First-principles data

DFT (r2SCAN) run on vacancy-ordered double perovskite SnCs2Cl6 (space group Fm-3m, No. 225), (111) surface plane, 11.9 Å thick film finished: mean nearest-neighbour distance = 2.720 angstrom, slab thickness d between the centres of the outermost atoms = 8.895 angstrom, shortest interatomic distance d_min = 2.446 angstrom
DFT (r2SCAN) run on Bi2BrCl5, sheet finished: mean nearest-neighbour distance = 2.746 angstrom, thickness t measured between outermost atomic centres = 3.259 angstrom, cell length a = 6.995 angstrom, unit cell dimension b = 12.35 angstrom, average distance from Br to its 2 nearest neighbors = 2.876 angstrom, average distance from Cl to its 2 nearest neighbors = 2.736 angstrom
DFT (PBE) run on Sc2CSe (space group R3m), (11-20) surface, 5.7 Å film finished: mean nearest-neighbour distance = 2.204 angstrom, slab thickness d between the centres of the outermost atoms = 4.390 angstrom, shortest interatomic distance d_min = 1.989 angstrom
DFT (PBEsol) run on B2 ScAg (space group Pm-3m, No. 221), (110) surface plane, 14.4 Å thick film finished: mean nearest-neighbour distance = 2.855 angstrom, slab thickness d between the centres of the outermost atoms = 12.01 angstrom, shortest interatomic distance d_min = 2.811 angstrom
DFT-LDA run on trigonal Al3AuCo (space group P3m1, No. 156), (11-20) surface plane, 8.2 Å thick film finished: mean nearest-neighbour distance = 2.413 angstrom, slab thickness d between the centres of the outermost atoms = 6.290 angstrom, shortest interatomic distance d_min = 2.314 angstrom
DFT (PBE) run on α-cristobalite SiO2 (space group P4_12_12, No. 92), (100) surface plane, 7.6 Å thick film finished: mean nearest-neighbour distance = 1.628 angstrom, slab thickness d between the centres of the outermost atoms = 4.600 angstrom, shortest interatomic distance d_min = 1.622 angstrom
DFT (PBEsol) run on monoclinic GeSiO4 (space group P2_1, No. 4), (001) surface plane, 21.1 Å thick film finished: mean nearest-neighbour distance = 1.653 angstrom, slab thickness d between the centres of the outermost atoms = 20.77 angstrom, shortest interatomic distance d_min = 1.619 angstrom
DFT (PBEsol) run on C54 TiSi2, (001) surface plane, 12.8 Å thick film finished: mean nearest-neighbour distance = 2.508 angstrom, slab thickness d between the centres of the outermost atoms = 10.65 angstrom, shortest interatomic distance d_min = 2.488 angstrom
DFT (PBEsol) run on delta-Ni2Si, (010) surface plane, 3.7 Å thick film finished: mean nearest-neighbour distance = 2.336 angstrom, slab thickness d between the centres of the outermost atoms = 2.308 angstrom, shortest interatomic distance d_min = 2.288 angstrom
DFT (PBEsol) run on trigonal PtSeTe (space group P3m1, No. 156), (11-20) surface plane, 7.9 Å thick film finished: mean nearest-neighbour distance = 2.510 angstrom, slab thickness d between the centres of the outermost atoms = 5.998 angstrom, shortest interatomic distance d_min = 2.420 angstrom
DFT (PBEsol) run on geikielite (TiMgO3), (0001) surface plane, 4.6 Å thick film finished: mean nearest-neighbour distance = 1.899 angstrom, slab thickness d between the centres of the outermost atoms = 3.090 angstrom, shortest interatomic distance d_min = 1.896 angstrom
DFT (PBEsol) run on tetragonal SnPb4Se5 (space group I4/mmm, No. 139), (110) surface plane, 9.1 Å thick film finished: mean nearest-neighbour distance = 2.956 angstrom, slab thickness d between the centres of the outermost atoms = 6.019 angstrom, shortest interatomic distance d_min = 2.865 angstrom